Task: estimate the LAK with a full core hole on r²SCAN geometries result for an O atom (neighbours Zn at 1.97 Å (which has 4 O), In at 2.07 Å (6 O), In at 2.14 Å (5 O)) in low-density non-crystalline InGaZnO4 (mass density 5.24 g/cm³) (defect-free, quenched sample 3, 1 eV broadening, energy scale calibrated to ZnO's measured peak) (remark: such values missed their lab check; a learned potential made the glass).
Answer: onset energy of the oxygen K-edge NEXAFS spectrum at the 0.25 Mb level 530.90 eV, centre of gravity of the oxygen K-edge X-ray absorption spectrum over 528–548 eV 538.42 eV, position of the 1st of 5 absorption peaks at the O K edge 532.3 eV, absorption peak position E_peak at the O K edge (peak 2 of 5) 537.6 eV, energy of the 3rd of 5 absorption maxima at the oxygen K edge 542.2 eV and O K-edge XANES peak energy (peak 4 of 5) 544.7 eV